Task: estimate the optB88-vdW result for rhombohedral ordered Hf0.5Zr0.5C (R-3m).
Answer: ΔEf -1.1 eV per atom

Task: estimate the PBE result for an isolated sheet of HfZrTiSe6 (+1.2% equibiaxial in-plane strain).
Answer: E_vac − E_VBM 5.5 eV

Q: What does revTPSS give for TiNbCrN3 (P3m1) (on the lattice of TiNbMoN3)?
A: The calculated band gap is 0.0 eV.

Task: estimate the LDA result for trigonal In3Al3PSb5 (P3m1).
Answer: ΔEf -0.1 eV per atom

Q: What does PBE give for rhombohedral Ru4Co (R-3m) (-1.2% isotropic strain within the (0001) plane)?
A: The length of lattice vector a is 2.642 Å, the unit-cell parameter c is 32.54 Å, the mass density is 11.73 g cm⁻³, the nearest-neighbor distance averaged over all atoms is 2.616 Å, the minimum first-shell distance around Ru is 2.598 Å and the longest Ru–X distance (X = first-shell neighbor) is 2.691 Å.

Q: What does GFN1-xTB (tight binding) give for wurtzite InP?
A: The polycrystalline transverse sound velocity is 2.382 km s⁻¹ and the elastic Debye temperature θD is 266.1 K.
Experiment gives InP (zincblende, F-43m) a transverse speed of sound of 3.1 km/s (300 K) and a Debye temperature of 321 K (0 K).

Task: estimate the PBEsol result for orthorhombic In3P2Sb (C222).
Answer: ΔEf -0.1 eV per atom

Task: estimate the PBE+D3(BJ) result for MoReS4 (Cm) (+2.4% uniaxial strain along [010], other dimensions held).
Answer: nearest-neighbor distance averaged over all atoms 2.388 Å, minimum first-shell distance around S 2.366 Å and longest S–X distance (X = first-shell neighbor) 2.439 Å